Calculated properties

Compound  Space group  System  Theory  Remark  Electron band mass [mₑ]
Ga3ScO6  R3  on the lattice of Ga3AlO6  PBE  -  0.34
LaScO3  C2/m  -  rSCAN  -  1.05
monoclinic HfSi₅N₈  Pm  -  PBE  -  0.92
B6N5As  R32  -  LDA  doubtful  0.71
rhombohedral PbGe₄Se₃Te₂  R3m  -  mBJ  -  0.25
orthorhombic Ag₂PbGeTe₄  Ama2  -  LDA  doubtful  0.57
monoclinic MgSn₂GeO₄  Cm  -  MS2  -  1.44
rhombohedral Ca₂SrP₂O₈  R3̄m  [0001] axis strained uniaxially by +1.2%  r2SCAN  -  1.52
monoclinic ScAlO₃  Cm  [100] axis strained uniaxially by -2.4%  LDA  doubtful: the differences between the cells may be largely numerical noise or rounding  1.63
InS  -  2D sheet, -0.75% in-plane uniaxial strain perpendicular to the shortest lattice vector  TPSS  -  0.26
orthorhombic CdInAlO₄  Imma  biaxial ε∥ = -2.4%, (001) plane  PBE  -  0.22
AlB2N3  Fmm2  -  r2SCAN+rVV10  -  0.64